{"compound": "V₆NiGa", "space_group": "Pm-3", "method": "r²SCAN", "magnetic moment [Bohr magnetons per atom]": 0.35}
{"compound": "Ti₂Nb₃Zn₃", "space_group": "Pmmm", "method": "r²SCAN", "magnetic moment [Bohr magnetons per atom]": 0.00}